First-principles data

Compound & System & Functional & Result \\
\hline
gaseous WCl5(py) & name: pentachloro(pyridine)tungsten & ωB97M-V//ωB97X-D3(BJ) & ΔE for cation relaxation from the neutral equilibrium structure -0.21 eV; change in anion energy upon geometry optimization from the neutral structure -0.31 eV \\
gaseous CoCl2(thf) & name: dichloro(tetrahydrofuran)cobalt & ωB97M-V//ωB97X-D3(BJ) & ΔE for cation relaxation from the neutral equilibrium structure -0.50 eV; anion ΔE$_{relax}$ (neutral geometry → loosely bound fragments) -0.56 eV \\
gaseous ScCl3(py) & name: trichloro(pyridine)scandium & ωB97M-V//ωB97X-D3(BJ) & ΔE for cation relaxation from the neutral equilibrium structure -0.89 eV; change in anion energy upon geometry optimization from the neutral structure -0.41 eV \\
gaseous PMe2(NiPr2) & name: (diisopropylamino)dimethylphosphine & ωB97M-V//ωB97X-D3(BJ) & ΔE for cation relaxation from the neutral equilibrium structure -0.77 eV \\
gaseous ScCp2(SiH3) & name: bis(cyclopentadienyl)(silyl)scandium & ωB97M-V//ωB97X-D3(BJ) & energy change of the cation on relaxation from the neutral geometry (with rearrangement) -0.68 eV; change in anion energy upon geometry optimization from the neutral structure -0.19 eV \\
gaseous LaCl2(NEt2) & name: dichloro(diethylamido)lanthanum & ωB97M-V//ωB97X-D3(BJ) & ΔE for cation relaxation from the neutral equilibrium structure -0.80 eV; change in anion energy upon geometry optimization from the neutral structure -0.10 eV \\
gaseous Cu(acac)(PMe3) & name: (acetylacetonato)(trimethylphosphine)copper & ωB97M-V//ωB97X-D3(BJ) & ΔE for cation relaxation from the neutral equilibrium structure -0.65 eV \\